According to r2SCAN + SOC, SrZnS2O8 in R-3, rhombohedral has an energy separation of the spin-split valence bands of 0.00 meV, a valence-band spin-splitting coefficient α of 0.00 eV Å, a CB spin splitting of 0.00 meV and a linear spin-splitting coefficient of the conduction band of 0.00 eV Å.
According to r²SCAN, La2SnSi in P21/m has a mean net atomic charge of La from Bader analysis of 1.27 e, a mean net atomic charge of Sn from Bader analysis of -1.14 e and a mean net atomic charge of Si from Bader analysis of -1.40 e.
At the r²SCAN level, VRh3Pt12 in P4/mmm shows a magnitude of the V spin magnetic moment with spin-orbit coupling of 1.44 μB, a magnitude of the Rh spin magnetic moment with spin-orbit coupling of 0.29 μB, a magnitude of the Pt spin magnetic moment with spin-orbit coupling of 0.13 μB and a spin contribution to the total magnetic moment with SOC of 0.77 μB per formula unit.
At the HSE level, SrCo2AsN in Cmcm shows a calculated energy band gap of 0.00 eV.
At the r2SCAN + SOC level, Y2CoAl3 in P63/mmc shows a cobalt orbital moment m_orb for S ∥ c of 0.073 μB and a mL(Co) with spins along the a direction of 0.064 μB.
According to r2SCAN+U, MnAg2Cl6 in P2_1/c, monoclinic has a mean net atomic charge of Ag from Bader analysis of 0.78 e, a mean net atomic charge of Mn from Bader analysis of 1.60 e and a mean net atomic charge of Cl from Bader analysis of -0.53 e.
At the r²SCAN level, Al6Cu6La in Immm, orthorhombic shows a shear modulus of 80.2 GPa, an elastic modulus of 195 GPa, a Poisson's coefficient ν of 0.22, a calculated density of 5.88 g/cm3, a bulk modulus −V(∂P/∂V) of 116 GPa and a universal anisotropy index A^U of 0.16.
According to r²SCAN, Pt2Sr3Si4 in C2/m, monoclinic has a formation energy from the elements of -0.89 eV atom⁻¹.
According to r²SCAN, In4CuBa in Cmcm, orthorhombic has a reflectance at 450 nm of 66 %, a reflectance at 550 nm of 69 %, a reflectance at 633 nm of 72 % and a reflectance at 650 nm of 73 %.
At the r2SCAN+U level, PtMnBa2O6 in P-3m1, trigonal shows a mean Bader basin volume V_Bader of Ba of 23.6 Å^3, a mean Bader basin volume V_Bader of Mn of 6.5 Å^3, a mean Bader basin volume V_Bader of Pt of 12.6 Å^3 and a mean Bader basin volume V_Bader of O of 13.1 Å^3.
At the r2SCAN+rVV10 level, C22H12N2O2S in P-1 shows a m*_DOS (electrons) of 6.3 m_0, an electron effective density of states (Nc) at 300 K of 4e+20 cm^-3, a CB1–CB2 separation of 0.15 eV, an effective hole mass of 11 m_0, an effective hole mass for density of states calculations of 8.5 m_0 and an effective density of states at the valence band edge at 300 K of 6.3e+20 cm^-3.
According to r2SCAN+rVV10 shifted to the HSE06 gap, Ca2BaSb2 in P-3m1, trigonal has a calculated blueshift of the absorption onset from the bandgap of 0.42 eV, a direct absorption onset at α = 10 μm⁻¹ of 2.43 eV, a 589 nm absorption coefficient due to k-conserving transitions of 0.00 per μm and a limiting efficiency of a 0.5-micrometre-thick solar cell based on the direct absorption spectrum of 14.8 %.
At the r2SCAN+rVV10 level, Bi2Tl3Cl9 in P321, trigonal shows a me* (∥ ab) of 1.0 m_0 and a conduction-band effective mass along c of 0.58 m_0.
At the r²SCAN level, AgCo2Ti3 in P4/mmm, tetragonal shows a reflectance at 450 nm of 51 %, a reflectance at 550 nm of 43 %, a reflectance at 633 nm of 48 % and a reflectance at 650 nm of 49 %.
According to r²SCAN, HfNbIn2 in P4/mmm has an unscreened Drude ħω_p of 4.68 eV, a smallest eigenvalue of the unscreened plasma frequency tensor of 4.26 eV, a lowest bulk plasmon energy of 14.47 eV, a solar absorptance of an opaque sample of 45 %, a T_lum (film thickness 10 nm) of 30 % and a spectral width of the indefinite-permittivity range of 0.00 eV.
At the HSE level, UInMgCl6 in P-31c, trigonal shows a max abs(m) in U atomic spheres of 2.72 μB.
According to r²SCAN, Rb3La2YO6 in C2/m has a 4d orbital population per Y atom (occupied states) of 1.2, a mean energy of the filled yttrium 4d states measured from the valence band edge of -1.39 eV, a 2p orbital population per O atom (occupied states) of 5.0 and a mean energy of the filled oxygen 2p states measured from the valence band edge of -0.96 eV.
According to r2SCAN+rVV10, Ta2SnTe4 in P2_1/c, monoclinic has a zz component of the Sn electric-field-gradient tensor in its principal axis system of -35.7 ×10²¹ V/m² and an EFG asymmetry parameter η at the Sn site of 0.73.
At the r2SCAN+rVV10 level, RuTl2Cl6 in I4/mmm, tetragonal shows a net magnetic moment μ of 0.00 μB/atom.
At the r²SCAN level, TaLu3O7 in Pnma, orthorhombic shows a 2p orbital population per O atom (occupied states) of 4.9 and a mean energy of the filled oxygen 2p states measured from the valence band edge of -2.41 eV.
At the r2SCAN+rVV10 level, Sr4P2O in Cmce shows a 3p orbital population per P atom (occupied states) of 4.9, a mean energy of the filled phosphorus 3p states measured from the valence band edge of -0.89 eV, a 2p orbital population per O atom (occupied states) of 5.4 and a mean energy of the filled oxygen 2p states measured from the valence band edge of -3.00 eV.
According to r²SCAN, Y2Zn2Al in P4/mbm has a V/N of 21.6 Å³ per atom.
At the r2SCAN+U+rVV10 shifted to the HSE06 gap level, K3AgMn2Cl8 in P-3m1 shows a direct absorption onset at α = 1 μm⁻¹ of 4.98 eV, a calculated blueshift of the absorption onset from the bandgap of 0.79 eV, a direct absorption onset at α = 10 μm⁻¹ of 5.56 eV, a 589 nm absorption coefficient due to k-conserving transitions of 0.00 per μm and a limiting efficiency of a 0.5-micrometre-thick solar cell based on the direct absorption spectrum of 0.0 %.
According to r²SCAN, PaCsN2 in R-3m, rhombohedral has a mh (∥ ab) of 0.69 m_0 and an effective mass of holes in the c direction of 1.6 m_0.